DFT results

Within DFT (r2SCAN), O on As's site next to a vacancy of As in zinc-blende GaAs in F-43m (net spin 1 μB at charge -1 and 0 μB at charge -2, in a metastable form at charge -1) (remark: one charge is never the lowest (negative U); the same atoms are lower as another defect; one vibration describes it poorly; such values missed their lab check) is found to have a Huang Rhys factor (charge -1, from the geometry of charge -2) of 40, an effective phonon energy (charge -1, along the -1/-2 configuration coordinate) of 7 meV, a Huang Rhys factor (charge -2, from the geometry of charge -1) of 37, an effective phonon energy (charge -2, along the -1/-2 configuration coordinate) of 13 meV and an emission width at 0 K (hole capture at charge -2) of 0.11 eV.
Within HISS, a complex of F on the O site and Hf on the Si site in quartz (silicon(IV) oxide) in P3₂21 (total magnetization (μB): 0 for q = +1, 1 for q = 0, metastable minimum for q = 0) (remark: it has rearranged away from the named sites; one charge is never the lowest (negative U); one vibration describes it poorly; such values missed their lab check) is found to have a Huang Rhys factor (charge +1, from the geometry of charge 0) of 84, an effective phonon energy (charge +1, along the +1/0 configuration coordinate) of 21 meV, a Huang Rhys factor (charge 0, from the geometry of charge +1) of 100, an effective phonon energy (charge 0, along the +1/0 configuration coordinate) of 14 meV and an emission width at 0 K (hole capture at charge 0) of 0.49 eV.
Within HISS, a complex of Mg on the In site and an In vacancy in bixbyite diindium trioxide (6-fold O-coordinated In site (mean distance 2.18 Å) and 6-fold O-coordinated In site (mean distance 2.19 Å), total magnetic moment 0 μB for q = -2 and 1 μB for q = -3, metastable configuration for q = -2) (remark: one charge is never the lowest (negative U); a lower electronic state was found; the pair isn't bound at some charges; one vibration describes it poorly; such values missed their lab check) is found to have a Huang Rhys factor (charge -2, from the geometry of charge -3) of 56, an effective phonon energy (charge -2, along the -2/-3 configuration coordinate) of 60 meV and an effective phonon energy (charge -3, along the -2/-3 configuration coordinate) of 35 meV.
Within HISS, Ca on Ga's site next to P on N's site in wurtzite GaN in P63mc (net spin 0 μB at charge +1 and 1 μB at charge 0, in a metastable form at charge +1) (remark: it has rearranged away from the named sites; a lower electronic state was found; one vibration describes it poorly; such values missed their lab check) is found to have a Huang Rhys factor (charge +1, from the geometry of charge 0) of 40, an effective phonon energy (charge +1, along the +1/0 configuration coordinate) of 35 meV, a Huang Rhys factor (charge 0, from the geometry of charge +1) of 110 and an effective phonon energy (charge 0, along the +1/0 configuration coordinate) of 27 meV.
N on the O site in cubic yttrium sesquioxide (total magnetic moment 0 μB for q = +1 and 1 μB for q = 0) was studied in HISS (remark: one charge is never the lowest (negative U); the spin is unsure; a lower electronic state was found; one vibration describes it poorly; such values missed their lab check), where its Huang Rhys factor (charge +1, from the geometry of charge 0) equals 28, its effective phonon energy (charge +1, along the +1/0 configuration coordinate) equals 78 meV, its Huang Rhys factor (charge 0, from the geometry of charge +1) equals 110 and its effective phonon energy (charge 0, along the +1/0 configuration coordinate) equals 41 meV.
A complex of Mg on the Hf site and interstitial H in ordered Hf₀.₅Zr₀.₅O₂ in Pc (total magnetic moment 0 μB for q = +1 and 1 μB for q = 0) was studied in DD-r2SCAN (remark: one charge is never the lowest (negative U); one vibration describes it poorly; from an extrapolated curve; such values missed their lab check), where its Huang Rhys factor (charge +1, from the geometry of charge 0) equals 44 and its Huang Rhys factor (charge 0, from the geometry of charge +1) equals 120.